reaction Sc(N(CH3)2)3* → Sc(CH3NCH2)(N(CH3)2)2* + H* on Al/Sc-terminated Al3Sc(111) precovered with 6.9 CH3 per nm², A = 2.03 nm² | harmonic transition-state theory on optB88-vdW//rev-vdW-DF2 (remark: the same calculation in rev-vdW-DF2 missed its lab check on clean surfaces' barriers; may be too fast, as any rise to the separated fragments isn't counted) | 200 °C forward rate constant, log10(k/s⁻¹) 0.4 | 300 °C forward rate constant, log10(k/s⁻¹) 2.6 | 400 °C forward rate constant, log10(k/s⁻¹) 4.2 | log10 of the unblocked reaction probability per gas-surface encounter at 300 °C (no blocking by the layer) -2.5
HCOOH(a) → CHOH(a) + O(a) on the Ir(111) surface with a preadsorbed chlorine density of 7.8 atoms/nm², A = 1.03 nm² | harmonic transition-state theory on r2SCAN+rVV10//rev-vdW-DF2 (remark: the same calculation in rev-vdW-DF2 missed its lab check on clean surfaces' barriers; the layer rearranges into a higher form than its reference, and a lower one may exist; the search may have missed a lower arrangement of the layer) | 200 °C forward rate constant, log10(k/s⁻¹) -6.3 | 300 °C forward rate constant, log10(k/s⁻¹) -3.5 | 400 °C forward rate constant, log10(k/s⁻¹) -1.5 | log₁₀(k_−1/s⁻¹), reverse step, per site with θ = 1 for each reacting adsorbate, T = 300 °C 4.2 | log10 of the unblocked reaction probability per gas-surface encounter at 300 °C (no blocking by the layer) -16.2
adsorbed Co(CO)4 splitting into adsorbed Co(CO)3 and adsorbed CO on the Si-terminated (111) facet of CoSi2, precovered with 3.6 CO nm⁻², A = 1.12 nm² | harmonic transition-state theory on optB88-vdW//rev-vdW-DF2 (remark: the same calculation in rev-vdW-DF2 missed its lab check on clean surfaces' barriers; the barrier may be far too high, as the top wasn't joined to the reactant; no saddle, as the path falls straight to the products; may be too fast, as any rise to the separated fragments isn't counted) | 200 °C forward rate constant, log10(k/s⁻¹) 9.2 | 300 °C forward rate constant, log10(k/s⁻¹) 9.9 | 400 °C forward rate constant, log10(k/s⁻¹) 10.4
dissociation of adsorbed SiCl4 into SiCl3* and Cl* on Si-terminated WSi2(112) (tetragonal phase) bearing 9.6 CO per nm², A = 1.24 nm² | harmonic transition-state theory on optB88-vdW//rev-vdW-DF2 (remark: the same calculation in rev-vdW-DF2 missed its lab check on clean surfaces' barriers; the surface itself rearranges; the layer rearranges into a lower form than its reference; the layer has a lower arrangement that the search missed; the barrier may be too high, as the path starts above the reactants' lowest state; counts from the reactant's rearranged layer; the top may be too high, as its layer is in a higher form than the reactant's; the search may have missed a lower arrangement of the layer; may include a further rebuilding of the surface; the layer is metastable; the barrier may be too low, as DFT didn't follow the whole path; may be too fast, as any rise to the separated fragments isn't counted) | 200 °C forward rate constant, log10(k/s⁻¹) -4.4 | 300 °C forward rate constant, log10(k/s⁻¹) -1.4 | 400 °C forward rate constant, log10(k/s⁻¹) 0.8
CH3CH(CH3)OH* → CH3C(CH3)OH* + H* on Mo(110) precovered with 2.7 CH2CHCH2/nm², A = 1.12 nm² | harmonic transition-state theory on rev-vdW-DF2 (remark: this method missed its lab check on clean surfaces' barriers; may be too fast, as any rise to the separated fragments isn't counted) | 200 °C forward rate constant, log10(k/s⁻¹) 2.3 | 300 °C forward rate constant, log10(k/s⁻¹) 4.2 | 400 °C forward rate constant, log10(k/s⁻¹) 5.5 | log10 of the unblocked reaction probability per gas-surface encounter at 300 °C (no blocking by the layer) -6.9
N2O(ads) → N2(ads) + O(ads) on Me-amd-precovered (2.5 nm⁻²) Rh(111), 1.57 nm² cell, Me-amd: N,N'-dimethylacetamidinate | harmonic transition-state theory on optB88-vdW//rev-vdW-DF2 (remark: the same calculation in rev-vdW-DF2 missed its lab check on clean surfaces' barriers) | 200 °C forward rate constant, log10(k/s⁻¹) 12.5 | 300 °C forward rate constant, log10(k/s⁻¹) 12.5 | 400 °C forward rate constant, log10(k/s⁻¹) 12.6 | log₁₀(k_−1/s⁻¹), reverse step, per site with θ = 1 for each reacting adsorbate, T = 300 °C -8.6 | log10 of the unblocked reaction probability per gas-surface encounter at 300 °C (no blocking by the layer) 0.0
the reaction Ru(Me-amd)2(CO)2* → Ru(CH3NC(CH3)NCH2)(Me-amd)(CO)2* + H* on Ru(0001) precovered with 5.0 H per nm², 1.59 nm² cell, Me-amd: N,N'-dimethylacetamidinate | harmonic transition-state theory on r2SCAN+rVV10//rev-vdW-DF2 (remark: the same calculation in rev-vdW-DF2 missed its lab check on clean surfaces' barriers; the search may have missed a lower arrangement of the layer; may be too fast, as any rise to the separated fragments isn't counted) | 200 °C forward rate constant, log10(k/s⁻¹) 9.3 | 300 °C forward rate constant, log10(k/s⁻¹) 10.0 | 400 °C forward rate constant, log10(k/s⁻¹) 10.5
Al(C2H5)(CH3O)* splitting into Al(CH3O)* and C2H5* on the (110) facet of D0₂₃-ZrAl3, Al-terminated | harmonic transition-state theory on r2SCAN+rVV10//rev-vdW-DF2 (remark: the same calculation in rev-vdW-DF2 missed its lab check on barriers) | 200 °C forward rate constant, log10(k/s⁻¹) 2.8 | 300 °C forward rate constant, log10(k/s⁻¹) 4.4 | 400 °C forward rate constant, log10(k/s⁻¹) 5.5 | log₁₀(k_−1/s⁻¹), reverse step, per site with θ = 1 for each reacting adsorbate, T = 300 °C 11.0